1. MgO₆PaSb (P3̄1c, trigonal): r²SCAN m_h* (ab plane) 2.4 m_e, m*_h,∥c 1.6 m_e
2. Zn4(C2O4)(PO4)2·2H2O (P21/c): r2SCAN+rVV10 effective hole mass parallel to a 2.3 m_e, m_h* (⊥ ab plane) 6.3 m_e, b-axis hole mass m_h,b 12 m_e
3. PmGdV2O8 (I-4m2): r²SCAN m_h* (ab plane) 3.8 m_e, m*_h,∥c 7.7 m_e
4. F₈Tl₂U (I4/mmm, tetragonal): r²SCAN m_h* (ab plane) 1.6 m_e, m*_h,∥c 1.3 m_e
5. Cr₂CuO₈Sr (P1̄, triclinic): r²SCAN valence-band hole effective mass at an angle of 10° to the reciprocal axis a* 1.9 m_e, hole mass m_h at 10° off the b-axis 10 m_e
6. C₁₁H₁₂Cl₂N₂OS₂ (P1̄, triclinic): r2SCAN+rVV10 hole mass m_h at 15° off the b-axis 4.8 m_e, m_h* at 19° from [011̄] 8.0 m_e, valence-band hole effective mass at an angle of 15° to the reciprocal axis a* 14 m_e
7. CaO₂₄P₆Ti₄ (R3̄, rhombohedral): r²SCAN m_h* (ab plane) 21 m_e, m*_h,∥c 12 m_e
8. Rb3Cd2PdF9 (P-3m1): r²SCAN m_h* (ab plane) 1.5 m_e, m*_h,∥c 2.3 m_e
9. N₂VY (P6₃/mmc, hexagonal): r²SCAN m_h* (ab plane) 0.46 m_e, m*_h,∥c 4.1 m_e
10. K4NaH5 (R-3m): r²SCAN m_h* (ab plane) 8.2 m_e, m*_h,∥c 11 m_e
11. Cl₉Rb₃Ti₂ (Cmc2₁, orthorhombic): r2SCAN+U+rVV10 b-axis hole mass m_h,b 5.0 m_e, effective hole mass parallel to a 18 m_e, m*_h,∥c 34 m_e
12. LiPdPSe4 (I4/mcm): r²SCAN m_h* (ab plane) 0.86 m_e, m*_h,∥c 1.5 m_e
13. CaIn₂S₄ (Cmcm, orthorhombic): r²SCAN effective hole mass parallel to a 1.3 m_e, b-axis hole mass m_h,b 1.5 m_e, m*_h,∥c 1.7 m_e
14. AlFeMgO₄ (Imma, orthorhombic): r2SCAN+U effective hole mass parallel to a 0.72 m_e, m*_h,∥c 5.3 m_e, b-axis hole mass m_h,b 12 m_e
15. CdHgS₂ (P3m1, trigonal): r2SCAN+rVV10 m_h* (ab plane) 0.80 m_e, m*_h,∥c 1.6 m_e
16. F₆LiNa₂Sc (P2₁/c, monoclinic): r²SCAN hole effective mass at 13° from the normal to the ab plane 7.4 m_e, b-axis hole mass m_h,b 18 m_e, hole effective mass at 13° from the a axis 26 m_e
17. TlCuPuSe3 (Cmcm): r2SCAN+rVV10 m*_h,∥c 1.2 m_e, effective hole mass parallel to a 6.2 m_e, b-axis hole mass m_h,b 19 m_e
18. CsI₅K₄ (Immm, orthorhombic): r2SCAN+rVV10 effective hole mass parallel to a 2.5 m_e, b-axis hole mass m_h,b 2.6 m_e, m*_h,∥c 3.1 m_e
19. Cu₂MgS₄Sn (I4̄2m, tetragonal): r²SCAN m_h* (ab plane) 0.85 m_e, m*_h,∥c 1.4 m_e
20. InKSb (C2/m, monoclinic): r2SCAN+rVV10 m_h* at 8° from [101̄] 0.27 m_e, m_h* at 12° from [101] 1.0 m_e, b-axis hole mass m_h,b 1.2 m_e
21. C₆H₆BiCl₄N₃ (P1̄, triclinic): r2SCAN+rVV10 m_h* at 4° from [011̄] 2.7 m_e, valence-band hole effective mass at an angle of 5° to the reciprocal axis a* 16 m_e, m_h* at 17° from [011] 30 m_e
22. Co₄MgO₂₈P₈ (P1, triclinic): r2SCAN+U hole effective mass at 13° from the normal to the ab plane 2.9 m_e, hole mass m_h at 13° off the b-axis 8.3 m_e, hole effective mass at 14° from the a axis 29 m_e
23. C3H13Cl2N3OPt (P-1): r2SCAN+rVV10 b-axis hole mass m_h,b 0.40 m_e
24. C₆H₁₆AuBF₄N₄ (C2/c, monoclinic): r2SCAN+rVV10 m*_h,∥c 0.25 m_e
25. Li₇Nb₈O₂₄ (P1, triclinic): r²SCAN hole effective mass at 17° from the a axis 14 m_e, m_h* at 28° from [11̄1] 22 m_e, m_h* at 8° from [11̄1̄] 30 m_e
26. AmCrO₆RaSr (C2/c, monoclinic): r2SCAN+U m*_h,∥c 2.3 m_e, b-axis hole mass m_h,b 2.9 m_e, effective hole mass parallel to a 3.1 m_e
27. Na2RhCuH6 (P-3m1): r²SCAN m_h* (ab plane) 2.4 m_e, m*_h,∥c 0.51 m_e
28. BiC₂NaO₆ (C2/c, monoclinic): r²SCAN valence-band hole effective mass at an angle of 5° to the reciprocal axis a* 2.3 m_e, b-axis hole mass m_h,b 5.9 m_e, hole effective mass m_h* at 5° from [001] 9.4 m_e
29. AuNaP₂ (C2/c, monoclinic): r²SCAN valence-band hole effective mass at an angle of 8° to the reciprocal axis a* 0.12 m_e, hole effective mass m_h* at 8° from [001] 1.3 m_e, b-axis hole mass m_h,b 4.7 m_e
30. HfTiO4 (Cmmm): r²SCAN b-axis hole mass m_h,b 1.8 m_e, effective hole mass parallel to a 2.0 m_e, m*_h,∥c 2.2 m_e
31. Cd₂SeTe (I4̄2d, tetragonal): r2SCAN+rVV10 m_h* (ab plane) 0.70 m_e, m*_h,∥c 0.65 m_e
32. O₄PV (P6₃mc, hexagonal): r2SCAN+U m_h* (ab plane) 3.5 m_e, m*_h,∥c 3.6 m_e